| compound | case | theory | remark | reaction energy for initial slab + free projectile → relaxed slab + outgoing species at rest [eV] |
|---|---|---|---|---|
| (0001) surface of β-Si3N4 bearing 6.0 NH2 and 6.0 NH per nm², with 6.0 NH2 per nm² replaced by Cl | one impact of a neutral 50 eV Ar atom, incident along the normal, aimed at a point 0.1 Å from the highest Si atom, on a line that passes 1.00 Å from Cl 1.7 Å above the top and 0.10 Å from Si 0.1 Å below the top, slab at 0 K | PBEsol on r2SCAN geometries | not checked against measurements; an atom too slow to escape was removed all the same; one trajectory, not a mean | 10.01 |